Computed values

intermetallic Rh₃Ni (110) surface (space group Pmmm), 10.8 Å film by HSEsol → near-Fermi-level density of states (DOS, window half-width ≈ 0.2 eV) 1.046 states/eV per atom
GaTaO4 (space group C2/m), (110) surface, 3.6 Å film by HSE06 → surface energy γ 0.70 J/m^2